When the ionization equilibrium [PO$_2$(OH)$_2$]⁻ ⇌ H⁺ + [PO$_3$(OH)]²⁻ in water is calculated with r2SCAN-D4/SMD//B3LYP-D4 with 12 explicit outer waters (remark: the same calculation in ωB97M-V/SMD missed its lab check; the method's mean absolute error on like measurements is 2.6 log units), the −log₁₀ K$_a$ (T = 25 °C) is 4.9.